DFT results

Q: What does r2SCAN meta-GGA give for Zr6CN3 (R3, No. 146)?
A: The C_abs/V of a small sphere in water (400–700 nm) is 16 μm²/μm³ and the C_abs/V of a small sphere in water (700–1350 nm) is 7.7 μm²/μm³.

Q: What does r2SCAN meta-GGA give for BaSr2 (R-3m)?
A: The C_abs/V of a small sphere in water (400–700 nm) is 54 μm²/μm³ and the C_abs/V of a small sphere in water (700–1350 nm) is 9.8 μm²/μm³.

Q: What does r2SCAN meta-GGA give for Mg4Rh2AlSi (P-6m2)?
A: The C_abs/V of a small sphere in water (400–700 nm) is 17 μm²/μm³ and the C_abs/V of a small sphere in water (700–1350 nm) is 4.7 μm²/μm³.

Q: What does r2SCAN meta-GGA give for NiCu5Zn2 (P4/mmm, No. 123)?
A: The C_abs/V of a small sphere in water (400–700 nm) is 25 μm²/μm³ and the C_abs/V of a small sphere in water (700–1350 nm) is 2.8 μm²/μm³.

Task: estimate the r2SCAN meta-GGA result for Au6Al2Ge (C2/m, No. 12).
Answer: C_abs/V of a small sphere in water (400–700 nm) 15 μm²/μm³ and C_abs/V of a small sphere in water (700–1350 nm) 2.9 μm²/μm³

Q: What does r2SCAN meta-GGA give for In5Sb (Amm2, No. 38)?
A: The C_abs/V of a small sphere in water (400–700 nm) is 6.6 μm²/μm³ and the C_abs/V of a small sphere in water (700–1350 nm) is 1.6 μm²/μm³.

Q: What does r2SCAN meta-GGA give for TiTa3Nb3 (P21/m, No. 11)?
A: The C_abs/V of a small sphere in water (400–700 nm) is 17 μm²/μm³ and the C_abs/V of a small sphere in water (700–1350 nm) is 3.6 μm²/μm³.

Task: estimate the r2SCAN meta-GGA result for VRhPtZn (P4mm, No. 99).
Answer: C_abs/V of a small sphere in water (400–700 nm) 11 μm²/μm³ and C_abs/V of a small sphere in water (700–1350 nm) 3.5 μm²/μm³

Q: What does r2SCAN meta-GGA give for Sr2CaAl (P4/mmm)?
A: The C_abs/V of a small sphere in water (400–700 nm) is 49 μm²/μm³ and the C_abs/V of a small sphere in water (700–1350 nm) is 6.5 μm²/μm³.

Task: estimate the r2SCAN meta-GGA result for ScNiGaN (P4/nmm, No. 129).
Answer: C_abs/V of a small sphere in water (400–700 nm) 17 μm²/μm³ and C_abs/V of a small sphere in water (700–1350 nm) 11 μm²/μm³

Task: estimate the r2SCAN meta-GGA result for MgZr4In (Cmmm, No. 65).
Answer: C_abs/V of a small sphere in water (400–700 nm) 15 μm²/μm³ and C_abs/V of a small sphere in water (700–1350 nm) 4.7 μm²/μm³

Task: estimate the r2SCAN meta-GGA result for Co (Fm-3m).
Answer: C_abs/V of a small sphere in water (400–700 nm) 15 μm²/μm³ and C_abs/V of a small sphere in water (700–1350 nm) 4.0 μm²/μm³

Q: What does r2SCAN meta-GGA give for YRu4B4 (I41/acd, No. 142)?
A: The C_abs/V of a small sphere in water (400–700 nm) is 12 μm²/μm³ and the C_abs/V of a small sphere in water (700–1350 nm) is 3.4 μm²/μm³.

Task: estimate the r2SCAN meta-GGA result for Ni3Zn3Ge (R-3m).
Answer: C_abs/V of a small sphere in water (400–700 nm) 28 μm²/μm³ and C_abs/V of a small sphere in water (700–1350 nm) 5.3 μm²/μm³

Task: estimate the r2SCAN meta-GGA result for LaAu10Zn2 (Fmmm, No. 69).
Answer: C_abs/V of a small sphere in water (400–700 nm) 24 μm²/μm³ and C_abs/V of a small sphere in water (700–1350 nm) 3.0 μm²/μm³

Task: estimate the r2SCAN meta-GGA result for Sr4Ir2Zn3 (C2/m, No. 12).
Answer: C_abs/V of a small sphere in water (400–700 nm) 25 μm²/μm³ and C_abs/V of a small sphere in water (700–1350 nm) 8.0 μm²/μm³